DFT results

Compound  Space group  Case  Theory  Remark  Result
Cs2NaFeH6  P-3m1  -  DFT-HSE06  -  largest spin moment on one atom 1.089 μB
Sr2Rh3PdGe4  P-4m2  neutral Rh-on-Ge antisite defect (Rh_Ge) (site 3 of 3), 30-site supercell, all Δμ = 0 relative to the elemental phases  DFT-PBEsol  -  defect formation energy 2.01 eV
SrPt2CuSi2  P-3m1  -  DFT-r2SCAN  -  density of states within about 0.2 eV of the Fermi level 0.328 states/eV per atom
Li4Ta7Nb5O32  P1  -  DFT-HSE06  -  computed band gap 4.88 eV
HfZr3V3N7  R3m  -  PET-OMAD-S (machine-learned potential)  -  bulk modulus 257 GPa
Ag2ZnSiTe4  I-42m  neutral vacant Te site (Va_Te), 32-site supercell, all Δμ = 0 relative to the elemental phases  r2SCAN+D3(BJ)  -  defect formation energy 2.09 eV
(10-10) YbMgSn surface  P-62m  6.5 Å thin film  SevenNet-l3i5 (machine-learned potential)  -  surface energy 0.73 J/m²
CrPt2Al4  C2/m  Si substituting for Al (11-fold site), 1 in 24  HSE12  doubtful  net spin moment of the cell 0.084 μB